{"formula": "surface-hydroxylated m-HfO₂(-111) (2.3 OH_t and 2.3 OH_br per nm²)", "case": "O atom (bonded to C and Si, and to Hf of the surface; one of 2 alike) of intact adsorbed SiPh(OMe)3, coverage 0.76 per nm²", "xc": "r2SCAN ΔSCF on r2SCAN+rVV10 geometries", "remark": "its lab check passed, but had no case like this", "O 1s binding energy (referenced to the vacuum level of the adsorbate-free surface, calibrated to one measured line) [eV]": 537.61, "XPS chemical shift of O 1s from the substrate component [eV]": 2.41, "initial-state O 1s chemical shift referenced to the substrate signal [eV]": 1.44, "O 1s final-state shift vs. the substrate line [eV]": 0.97}
{"formula": "amorphous Al₂O₃ with a surface OH density of 7.2 nm⁻²", "case": "surface O atom (bonded to H and Al, and to In of the adsorbate; 0.1 Å below the adsorbate-free surface's top heavy atom) beside reacted InMe3 (split into C2H6In (on O) and CH3 (on Al)), coverage 0.90 per nm²", "xc": "PBEsol ΔSCF on r2SCAN+rVV10 geometries", "remark": "its lab check passed, but had no case like this; one small patch, and a learned potential made the glass; the surface is metastable, as it has a lower form; other products may be lower", "O 1s binding energy (referenced to the vacuum level of the adsorbate-free surface, calibrated to one measured line) [eV]": 537.38, "XPS chemical shift of O 1s from the substrate component [eV]": 1.34}
{"formula": "bare amorphous InGaZnO4", "case": "surface O atom (bonded to Ga and In, and to In of the adsorbate; 0.2 Å below the adsorbate-free surface's top heavy atom) beside intact adsorbed InCl3, coverage 0.86 per nm²", "xc": "r2SCAN ΔSCF on r2SCAN+rVV10 geometries", "remark": "its lab check passed, but had no case like this; one small patch, and a learned potential made the glass", "O 1s binding energy (referenced to the vacuum level of the adsorbate-free surface, calibrated to one measured line) [eV]": 536.23, "XPS chemical shift of O 1s from the substrate component [eV]": 0.20, "initial-state O 1s chemical shift referenced to the substrate signal [eV]": 0.02, "O 1s final-state shift vs. the substrate line [eV]": 0.18}
{"formula": "bare (110) face of RuAl", "case": "O atom (in CO; bonded to C) of reacted COS (split into CO (on Ru) and S (on Al and Ru)), coverage 1.00 per nm²", "xc": "RPBE ΔSCF on r2SCAN+rVV10 geometries", "remark": "its lab check passed, but had no case like this; other products may be lower", "O 1s binding energy (referenced to the Fermi level, calibrated to one measured line) [eV]": 531.70}
{"formula": "α-cristobalite SiO2(101) with 4.9 single silanols per nm²", "case": "O atom (in CHCl3MoO2; bonded to C and Mo; accepting an H bond from O; one of 2 alike) of the adsorbed product of the step O-MoCl4* + HCOOH → O-MoCl3(O2CH)* + HCl (earlier: MoCl5 binds at O-H and loses Cl as HCl), coverage 0.61 per nm²", "xc": "r2SCAN ΔSCF on r2SCAN+rVV10 geometries", "remark": "its lab check passed, but had no case like this; the product may have lower forms", "O 1s binding energy (referenced to the vacuum level of the adsorbate-free surface, calibrated to one measured line) [eV]": 538.81, "XPS chemical shift of O 1s from the substrate component [eV]": 0.83, "initial-state O 1s chemical shift referenced to the substrate signal [eV]": 1.35, "O 1s final-state shift vs. the substrate line [eV]": -0.52}
{"formula": "clean Co(0001)", "case": "O atom (in C8H10O2Ru; bonded to C, and to Co of the surface; one of 2 alike) of the adsorbed product of the step Ru(dmbd)(CO)3 → Ru(dmbd)(CO)2* + CO* (dmbd = 2,3-dimethylbutadiene), coverage 1.19 per nm²", "xc": "r2SCAN ΔSCF on r2SCAN+rVV10 geometries", "remark": "its lab check passed, but had no case like this; the product may have lower forms", "O 1s binding energy (referenced to the Fermi level, calibrated to one measured line) [eV]": 530.83}
{"formula": "a-Si₃N₄ with 4.3 NH₂ sites and 4.3 NH sites per nm² of surface", "case": "O atom (bonded to C and Hf; accepting an H bond from N; one of 3 alike) of intact adsorbed Hf(OMe)4, coverage 0.86 per nm²", "xc": "HSE06 ΔSCF on r2SCAN+rVV10 geometries", "remark": "its lab check passed, but had no case like this; one small patch, and a learned potential made the glass; the surface is metastable, as it has a lower form", "O 1s binding energy (referenced to the vacuum level of the adsorbate-free surface, calibrated to one measured line) [eV]": 535.44}
{"formula": "clean Rh(111)", "case": "O atom (bonded to N) of intact adsorbed N2O, coverage 1.01 per nm²", "xc": "r2SCAN ΔSCF on r2SCAN+rVV10 geometries", "remark": "at best metastable, as a reacted form is lower", "O 1s binding energy (referenced to the Fermi level, calibrated to one measured line) [eV]": 530.60}